{"compound": "Au3 Te4 V1", "space_group": "No. 215", "method": "PET-OMAD-S (machine-learned potential)", "Voigt–Reuss–Hill shear modulus [GPa]": 14.48, "polycrystalline Young's modulus (Hill) [GPa]": 36.21, "C11 [GPa]": 42.30, "C12 [GPa]": 15.12, "C44 [GPa]": 15.10, "Poisson's ratio (Voigt–Reuss–Hill average)": 0.250}
{"compound": "Bi1 Ge1 In1 S1", "space_group": "No. 156", "method": "PET-OMAD-S+D3(BJ) (machine-learned potential)", "Voigt–Reuss–Hill shear modulus [GPa]": 20.04, "polycrystalline Young's modulus (Hill) [GPa]": 51.89, "C11 [GPa]": 76.49, "C12 [GPa]": 25.20, "C13 [GPa]": 28.47, "C33 [GPa]": 62.76}
{"compound": "Al2 Pt1 Rh1", "space_group": "No. 65", "method": "MACE-MPA-0 (machine-learned potential)", "Voigt–Reuss–Hill shear modulus [GPa]": 44.35, "polycrystalline Young's modulus (Hill) [GPa]": 123.6, "Poisson's ratio (Voigt–Reuss–Hill average)": 0.393, "longitudinal wave velocity of the polycrystalline aggregate [km/s]": 4.934, "shear sound speed (polycrystalline) [km/s]": 2.071, "Debye temperature derived from elastic moduli [K]": 288.4}
{"compound": "cadmium gallium oxide", "space_group": "No. 111", "method": "SevenNet-0 (machine-learned potential)", "Voigt–Reuss–Hill shear modulus [GPa]": 31.48, "polycrystalline Young's modulus (Hill) [GPa]": 84.23, "C11 [GPa]": 105.1, "C12 [GPa]": 81.99, "C13 [GPa]": 66.11, "C33 [GPa]": 142.7}
{"compound": "strontium dihydride", "space_group": "No. 225", "method": "PET-OMAD-S (machine-learned potential)", "Voigt–Reuss–Hill shear modulus [GPa]": 22.43, "polycrystalline Young's modulus (Hill) [GPa]": 55.84, "C11 [GPa]": 64.06, "C12 [GPa]": 22.68, "C44 [GPa]": 23.67, "highest zone-center phonon frequency of the computed cell [cm⁻¹]": 973.7}
{"compound": "Cl1 Po1", "space_group": "No. 12", "method": "rVV10", "Voigt–Reuss–Hill shear modulus [GPa]": 10.80, "polycrystalline Young's modulus (Hill) [GPa]": 27.23, "Poisson's ratio (Voigt–Reuss–Hill average)": 0.261}
{"compound": "Cd1 O3 Pb1", "space_group": "No. 148", "method": "DFT (PBEsol)", "Voigt–Reuss–Hill shear modulus [GPa]": 37.92, "polycrystalline Young's modulus (Hill) [GPa]": 103.3, "C11 [GPa]": 217.2, "C12 [GPa]": 126.5, "C13 [GPa]": 85.98, "C33 [GPa]": 139.8}
{"compound": "AgY2ScC", "space_group": "P4/mmm", "method": "PET-MAD-S 1.6 (machine-learned potential)", "Voigt–Reuss–Hill shear modulus [GPa]": 49.86, "polycrystalline Young's modulus (Hill) [GPa]": 124.1, "C11 [GPa]": 162.6, "C12 [GPa]": 25.80, "C13 [GPa]": 41.81, "C33 [GPa]": 189.2}